When the lead titanium iodide PbTiI$_{6}$ [R3, no. 146] is calculated with DFT (LDA), the calculated VBM–CBM gap is 0.78 eV.

When the iridium silicide Ir$_{2}$Si [P6$_{3}$/mmc, no. 194] is calculated with WC, the calculated VBM–CBM gap is 0.00 eV.

We ran DFT-PBE on the beryllium zinc telluride BeZn$_{3}$Te$_{4}$ [R3m, no. 160] and found that its calculated VBM–CBM gap is 1.71 eV.

When the lead mercury sulfide PbHgS$_{2}$ [R$\bar{3}$m, no. 166] (under 8 GPa pressure) is calculated with DFT-r2SCAN (remark: doubtful: so small a gap may close between the k-points), the calculated VBM–CBM gap is 0.09 eV.

When CdBi$_{5}$ intermetallic [P$\bar{6}$2m, no. 189] (under 6 GPa pressure) is calculated with WC, the calculated VBM–CBM gap is 0.00 eV.

When NaH$_{6}$SO$_{6}$F [R3, no. 146] is calculated with HSEsol, the calculated VBM–CBM gap is 6.44 eV.

When CdIn2GeO6 [P-6m2] (at 10 GPa) is calculated with DFT-r2SCAN, the calculated VBM–CBM gap is 0.00 eV.

When the barium titanium tin oxide Ba$_{2}$TiSnO$_{6}$ [P4/mmm, no. 123] is calculated with PBE+U, the calculated VBM–CBM gap is 1.46 eV.